Simulation summary

| Crystal | Symmetry | Case | Method | Remark | Result |
|---|---|---|---|---|---|
| conversion of Si(OH)<sub>3</sub>(CH<sub>3</sub>) and H<sub>3</sub>PO<sub>4</sub> to Si(OH)<sub>2</sub>(CH<sub>3</sub>)(OP(O)(OH)<sub>2</sub>) and H<sub>2</sub>O in aqueous medium | - | undissociated molecules at 1 mol/L in pure water, no explicit solvent | LC-ωPBE-D3(BJ)/SMD//B3LYP-D4 | checked against only a few measurements | reaction free energy at 25 °C -1.9 kJ mol⁻¹ |
| 4H-SiC | - | tin-on-carbon substitution (SnC), 4H polytype, hexagonal (h) C site, charge +1, 1 unpaired electron, no free-carrier scattering, 1e20 defects/cm³, averaged over directions | PBEsol (partly with r2SCAN force constants) + T-matrix and Boltzmann transport | the same calculation in r2SCAN missed its lab check on dopants that give free carriers; the defect's scattering is probably a little low; leaves out scattering by the defect's spin or reorientation; rough, as its electronic state depends on the k-points; sensitive to a small gap between the defect's levels | drop in κ<sub>lat</sub> at room temperature 73 %; additional thermal resistivity at room temperature 6.3 m K/kW |
| a-InGaZnO<sub>4</sub> at a low density of 5.24 g/cm³ | - | Ga atom (bonded to 4 O; 2.82 Å from the defect) at an O vacancy holding one H (charge +1; as H on metal; the missing O was bonded to 1 In, 1 Ga and 1 Zn; nearest metals Zn at 1.8 Å, In at 2.0 Å, Ga at 2.8 Å, Zn at 3.0 Å and Zn at 3.3 Å) | r2SCAN | such values missed their lab check; a learned potential made the glass; the structure isn't a minimum in HSE06 | ⁷¹Ga quadrupole coupling C_Q (eQV_zz/h) 29.9 MHz; asymmetry η<sub>Q</sub> of the quadrupole coupling tensor 0.37 |
| wz-AlN with a cation-site Lu concentration of 4.17% | - | stress-free, one quasi-random Al46Lu2N48 cell | r2SCAN+rVV10 | this method missed its lab check | electronic dielectric constant in the basal plane 4.31; ε<sub>zz</sub>^∞ (z ∥ c) 4.49 |
| ionizing collision of an electron with a free HfF<sub>3</sub>Cl molecule producing HfF<sub>2</sub>Cl + F⁺ + 2e | - | - | B2GP-PLYP-D3(BJ)//ωB97X-D3(BJ) | not checked against measurements | thermochemical threshold at 0 K 24.27 eV |
| antiparallel bilayer of WSe2 sliding from AbA BaB to AbA CbC stacking | - | sites lettered from the bottom, anions in capitals | rev-vdW-DF2 | not checked against measurements | unit-cell parameter frozen at the single-layer value 3.299 Å |
| migration of the O atom from a deeper site toward the Al-terminated (100) surface of RuAl | - | 1.4 O atoms/nm², from its most stable site up to 2.15 Å deep to that on the surface | r2SCAN+rVV10 on rescaled rev-vdW-DF2 geometries | not checked against measurements | overall electronic energy barrier (w/o ZPVE) 0.48 eV |
| clean (110) facet of Mo | - | full inhibitor layer of HCOOH (bound by HCOOH → CHO2* + ½ H2), 1.54 nm² cell, 7.2 molecules per nm² | RPBE//r2SCAN+rVV10 | r2SCAN+rVV10 missed its lab check on layers' densities and losses; the full layer is bonded otherwise than a lone molecule | mean per-molecule reaction energy (ΔE) -1.12 eV; re-adsorption reaction energy of the least strongly bound molecule -0.71 eV |
| GeAsSe | Pnna | P on Se's site | DD-RSH-CAM | this method missed its lab check | highest stable charge state 1 e; minimum stable charge state -1 e |
| pseudomorphic Re on monolayer WSe2 | - | - | r2SCAN+rVV10 | this method missed its lab check on wetting | energy cost per atom of growing monolayer 3 from strain-free bulk metal 1.69 eV |
| S substituting for Ni at the coincidence interface of Pnma NiSi(010) with two sheets of graphene | - | one solute atom per 1.13 nm², matched at 4:21 surface cells, rotated by 12.6°, graphene strained by 2.4% and 1% | rev-vdW-DF2 | the same calculation in r2SCAN missed its lab check; an idealized interface, with no sites tried inside the graphene | solute-induced change in the work of separation per solute atom in the Rice-Wang model, solute on the NiSi side after fracture (negative = embrittling) -0.49 eV |
| the gas-phase dissociative electron attachment e⁻ + GeH(OH)3 → Ge(OH)3⁻ + H | - | - | PBE0-D3(BJ)//ωB97X-D3(BJ) | not checked against measurements | thermochemical threshold at 0 K 0.98 eV |
| molybdenite (MoS<sub>2</sub>) | P6<sub>3</sub>/mmc | manganese interstitial defect (Mn<sub>i</sub>) | DD-RSH-CAM | this charge state isn't settled | d<sub>min</sub>(Mn–S), q = +2 2.48 Å; d<sub>min</sub>(Mn–S), q = +1 2.49 Å; d<sub>min</sub>(Mn–S), q = 0 2.48 Å; d<sub>min</sub>(Mn–S), q = -1 2.48 Å |
| gas-phase silylation TS for Pt(CH<sub>3</sub>)<sub>2</sub>(CO)<sub>2</sub> + SiH<sub>4</sub> → Pt(SiH<sub>3</sub>)(CH<sub>3</sub>)(CO)<sub>2</sub> + CH<sub>4</sub> | - | singlet path, step 1 of 2 | ωB97X-D3(BJ) | - | interatomic distance R(Pt-C) for the bond cleaved during the reaction 2.10 Å; Mayer bond index of the Pt-C bond that the reaction cleaves 0.83; interatomic distance R(H-Si) for the bond cleaved during the reaction 1.70 Å; Mayer bond index of the H-Si bond that the reaction cleaves 0.63; r(Pt–Si) for the bond made in the reaction 2.55 Å; Mayer bond order of the Pt–Si bond formed in the reaction 0.40 |
| gallium zinc oxide (amorphous, 1 Ga per 2 Zn) | - | Zn atom (bonded to 4 O at 1.91 to 2.05 Å), defect-free, quenched sample 2 | HSE06 on r2SCAN geometries | such values missed their lab check; a learned potential made the glass | zinc-67 quadrupolar coupling C_Q -24.1 MHz |
| clean Si(001)-2×1 | - | band of the antisymmetric stretch of H bonded to Ge and Si (one mode per cell) at the reacting site after the step Ge2H6(g) → Ge2H5* + H* (at neighbouring atoms of two dimers in one row (bare Si and bare Si)), 2.4 nm² cell | rev-vdW-DF2 | not checked against measurements; the product may have lower forms | IR intensity per cell from the dynamic dipole normal to the surface 180 km/mol |
| Rh(111) with adsorbed CH<sub>3</sub>C(O)NCH<sub>2</sub> | - | - | r2SCAN+rVV10//rev-vdW-DF2 | the same calculation in rev-vdW-DF2 missed its lab check; the slab's lower magnetic state isn't used | binding energy to the surface (negative if bound) -2.86 eV; ΔE<sub>f</sub> [CH<sub>4</sub>(g)/NH<sub>3</sub>(g)/H<sub>2</sub>O(g)/H<sub>2</sub>(g) reference] 2.72 eV |
| InGaZnO<sub>4</sub>:Lu (R3m, 25% substitution on the Zn site, [Lu] = 3.1×10²¹ cm⁻³) | - | crystal with Ga and Zn in separate layers, periodic array of neutral dopants, at the undoped r2SCAN lattice, no spin-orbit coupling | r2SCAN | not checked against measurements | height of the Fermi level above the conduction band bottom 1.948 eV |
| the reaction MoH2Cp2* + H* → MoHCp2* + H2* on Si-terminated hexagonal MoSi2(10-11) | - | - | harmonic transition-state theory on optB88-vdW//rev-vdW-DF2 | the same calculation in rev-vdW-DF2 missed its lab check on barriers | log10 of the forward reaction rate per site in s⁻¹ at unit coverages and 200 °C 2.9; log10 of the forward reaction rate per site in s⁻¹ at unit coverages and 300 °C 4.6; log10 of the forward reaction rate per site in s⁻¹ at unit coverages and 400 °C 5.8 |
| gas-phase reaction Te(OtBu)2 + NH3 → Te(NH2)(OtBu) + tBuOH | - | - | ωB97M-V//PBE0-D3(BJ) | not checked against measurements | ΔH(298 K) of reaction 9.5 kJ mol⁻¹; free energy change ΔG for the reaction at 298 K, 1 bar -3 kJ mol⁻¹; free energy change ΔG for the reaction at 500 K, 1 bar -13 kJ mol⁻¹; free energy change ΔG for the reaction at 700 K, 1 bar -23 kJ mol⁻¹ |
| the gas-phase reaction BCl2(OiPr) → BCl(OiPr) + Cl | - | - | a collision-limit estimate on CCSD(T)//PBE0-D3(BJ) | not checked against measurements | log10 of the upper-bound first-order rate constant (s⁻¹) in the high-pressure limit at 200 °C -37.4; log10 of the upper-bound first-order rate constant (s⁻¹) in the high-pressure limit at 300 °C -27.9; log10 of the upper-bound first-order rate constant (s⁻¹) in the high-pressure limit at 400 °C -21.2 |
| dried a-SiO<sub>2</sub> with strained, exposed Si atoms and 1.4 free OH groups per nm² | - | surface O atom (bonded to Si, and to Si of the adsorbate; 0.8 Å below the adsorbate-free surface's top heavy atom) beside reacted Si2Cl6 (split into Cl5Si2 (on O) and Cl (on Si)), coverage 0.69 per nm² | HSE06 ΔSCF on r2SCAN+rVV10 geometries | its lab check passed, but had no case like this; one small patch, and a learned potential made the glass; the surface is metastable, as it has a lower form; other products may be lower | binding energy E<sub>b</sub> of the oxygen 1s level with respect to the vacuum level of the surface without adsorbates (calibrated to one measured line) 538.12 eV; ΔBE(O 1s) vs. the substrate peak -0.04 eV |
| clean (111) facet of Pt | - | bis(ethylbenzene)molybdenum adsorbed, 1.07 nm² cell | transition-state theory on optB88-vdW//r2SCAN+rVV10 | not checked against measurements; a structure isn't fully relaxed; crowded by its periodic images; its electronic state is in doubt; the adsorbed molecule has a nearly broken bond | Arrhenius parameter E<sub>a</sub> of molecular desorption at 250 °C 2.94 eV; log10[k<sub>des</sub>,mol (s⁻¹)] at 150 °C -14.3; log10[k<sub>des</sub>,mol (s⁻¹)] at 250 °C -7.5; log10[k<sub>des</sub>,mol (s⁻¹)] at 350 °C -3.0; log10[k<sub>des</sub>,mol (s⁻¹)] at 450 °C 0.2 |
| threefold-coordinated N with a dangling bond (bonded to three Ga) near the Al<sub>2</sub>SiO<sub>5</sub>/GaN(0001) interface | - | 1.2 Å into the GaN from interface 2, the N face, (000-1), of GaN against Al2SiO5 | r2SCAN | one site in one model; shallow levels aren't counted | stable charge state at the VBM of GaN 1 e; charge state with the lowest formation energy for E<sub>F</sub> at the CBM of GaN -1 e |
| OH-terminated amorphous Al<sub>2</sub>O<sub>3</sub> (7.2 OH nm⁻²) | - | reaction C4H12NOSi* + H2O → C4H13NOSi + OH* at a full inhibitor layer of bis(dimethylamino)dimethylsilane (bound by SiMe2(NMe2)2 + H* → SiC4H12N* + C2H7N; 1.8 per nm²), 1.11 nm² cell, gas at 10 Pa | transition-state theory on optB88-vdW//r2SCAN+rVV10 | r2SCAN+rVV10 missed its lab check on layers' densities and losses; one patch of a glass that a learned potential made; the slab has a lower form | log10(r<sub>net</sub> / s⁻¹) per site at 150 °C, competing reactions neglected -6.1; log10(r<sub>net</sub> / s⁻¹) per site at 250 °C, competing reactions neglected -3.8; log10(r<sub>net</sub> / s⁻¹) per site at 350 °C, competing reactions neglected -2.9; log10(r<sub>net</sub> / s⁻¹) per site at 450 °C, competing reactions neglected -2.4 |
| clean (0001) facet of Ru | - | reaction Hf(NMe2)4 → Hf(NMe2)3* + NMe2* (Hf(NMe2)4 = tetrakis(dimethylamido)hafnium) at a full inhibitor layer of thiophene (bound by thiophene → C4H4S*; 2.5 per nm²), 1.57 nm² cell, gas at 10 Pa | transition-state theory on rev-vdW-DF2//r2SCAN+rVV10 | not checked against measurements; from a constrained structure, not a true saddle; with estimated vibrations | log10(r<sub>net</sub> / s⁻¹) per site at 150 °C, competing reactions neglected -28.5; log10(r<sub>net</sub> / s⁻¹) per site at 250 °C, competing reactions neglected -24.3; log10(r<sub>net</sub> / s⁻¹) per site at 350 °C, competing reactions neglected -21.5 |
| adlayer of Cp on Ir(111) | - | 1.61 nm² cell | rev-vdW-DF2 | - | eΦ at an adsorbate coverage of 4.3 per nm² 4.06 eV; adsorbate Bader charge, averaged over the adlayer, at 4.3 adsorbates/nm² -0.23 e |
| interstitial Bi atom in fluorinated silicate glass (SiOF) containing 7% F | - | charge 0, mean over cells | DD-PBE0 on r2SCAN geometries | not checked against measurements; the glass is a bond-switching model | energy barrier to migrate 10 Å from the most stable site 2.18 eV |
| gaseous cyclo[CH2CH2CH2CH2CH2] | - | 10 Pa in 100 Pa of N2 | unimolecular rate theory on r2SCAN-D4//PBE0-D3(BJ) | the same calculation in ωB97M-V missed its lab check on main-group rates; faster routes may be missing | upper-limit log10 k<sub>tot</sub> (k<sub>tot</sub> in s⁻¹), single-step unimolecular dissociation, all channels, 100 °C -34.8; upper-limit log10 k<sub>tot</sub> (k<sub>tot</sub> in s⁻¹), single-step unimolecular dissociation, all channels, 200 °C -23.6; upper-limit log10 k<sub>tot</sub> (k<sub>tot</sub> in s⁻¹), single-step unimolecular dissociation, all channels, 300 °C -16.3; upper-limit log10 k<sub>tot</sub> (k<sub>tot</sub> in s⁻¹), single-step unimolecular dissociation, all channels, 400 °C -11.1; temperature at which the upper bound on the total single-step unimolecular decomposition rate constant reaches 0.01 s⁻¹ 700 °C |
| θ-TaN(0001), with a full layer of NH in the places of the next N | - | surface N atom (bonded to H and 3 Ta; level with the surface's top heavy atom; one of 12 alike) | RPBE ΔSCF on r2SCAN+rVV10 geometries | its lab check passed, but had no case like this; an idealized termination; the slab is probably too thin, so it may be 0.4 eV off | N 1s BE (vs. E<sub>F</sub>, one-point calibration to experiment) 396.46 eV; ΔBE(N 1s) vs. the substrate peak -1.56 eV |
| 6L MoSe<sub>2</sub> (AbA/BcB/CaC/AbA/BcB/CaC) | - | sites lettered from the bottom, anions in capitals | r2SCAN+rVV10 | not checked against measurements | avg. ESP at layer 5 atoms minus avg. ESP at layer 4 atoms (bottom-up numbering) -50.5 mV; interlayer electron transfer from layer 4 up to layer 5 1.53 ×10¹² cm⁻²; avg. ESP at layer 6 atoms minus avg. ESP at layer 5 atoms (bottom-up numbering) -56.0 mV; interlayer electron transfer from layer 5 up to layer 6 1.57 ×10¹² cm⁻² |
| gaseous VO(NH2)2⁻ | - | triplet, anion of: diamidooxovanadium | ωB97X-D3(BJ) | - | zero-point energy 1.365 eV; minimum harmonic frequency ω<sub>min</sub> 22 cm-1; ω<sub>max</sub> (harmonic) 3654 cm-1 |